At the r2SCAN+rVV10 level, a (11-1) slab of bismuth scandium sulfide BiScS2 [#11] shows a specific surface energy of 0.57 J/m^2.

According to r2SCAN meta-GGA, a (221) slab of Ni-Pt-Ga compound Ni2PtGa [#123] has a specific surface energy of 1.81 J/m^2.

According to r2SCAN meta-GGA, a (101) slab of Y-Ag-Al compound YAg4Al2 [#139] has a specific surface energy of 1.20 J/m^2.

At the r2SCAN+rVV10 level, the (011) surface of NbSeOF7 [Pnma] shows a specific surface energy of 0.20 J/m^2.

According to r2SCAN+rVV10, the As3Se4 (11-2) surface [#12] has a specific surface energy of 0.14 J/m^2.

According to r2SCAN meta-GGA, a (100) slab of cesium gold silicide Cs3AuSi4 [#59] has a specific surface energy of 0.32 J/m^2.

At the r2SCAN meta-GGA level, a (201) slab of La-Pd-Pt compound LaPd3Pt2 [#65] shows a specific surface energy of 1.52 J/m^2.

According to r2SCAN meta-GGA, a (210) slab of Mn-Fe-Ga compound Mn9Fe4Ga11 [#65] has a specific surface energy of 1.33 J/m^2.